First-principles data

MACE-MPA-0 (machine-learned potential) gives cubic MnFe (Pm-3m, no. 221) (uniaxial strain ε = +1.5% along [111]) a strain energy of 2.310 meV/atom and a uniaxial stress σ (positive in tension) of 4.353 GPa.

MACE-MPA-0 (machine-learned potential) gives hexagonal WVN2 (P63/mmc, no. 194) (uniaxial strain ε = +1.2% along [11-20]) a strain energy of 1.865 meV/atom and a uniaxial stress σ (positive in tension) of 5.256 GPa.

MACE-MPA-0 (machine-learned potential) predicts that orthorhombic GeSi2O6 (C222, no. 21) (uniaxial strain ε = +0.8% along [100]) has a strain energy of 0.374 meV/atom and a uniaxial stress σ (positive in tension) of 1.016 GPa.

GFN1-xTB (tight binding) gives Ga3AlAs4 (P-4m2) (-1% biaxial strain in the (001) plane) a strain energy of 1.219 meV/atom and an average in-plane normal stress (+ tensile, − compressive) of -0.852 GPa.